Q: What does RPBE-D3//r2SCAN+rVV10 give for Si(nPr)(OMe)3 adsorbed on amorphous SiO2 with 4.1 OH per nm² (coverage 0.69 per nm², intact) (remark: the same calculation in r2SCAN+rVV10 missed its lab check; one small patch, and a learned potential made the glass; the surface is metastable, as it has a lower form)?
A: The binding energy to the surface (negative if bound) is -1.37 eV.